First-principles data

Crystal; Case; Functional; Remark; ¹⁷O quadrupolar coupling constant C_Q [MHz]
a-InGaZnO4 model prepared by cooling at 270 K/ps; "O atom (bonded to 1 Ga and 2 Zn; 3.30 Å from the defect) at an O vacancy (charge 0; the missing O was bonded to 1 In and 3 Zn; nearest metals In at 1.4 Å, Zn at 1.7 Å, Zn at 2.1 Å, Zn at 2.4 Å and Ga at 3.7 Å)"; HSE06 on r2SCAN geometries; "such values missed their lab check; a learned potential made the glass"; 3.42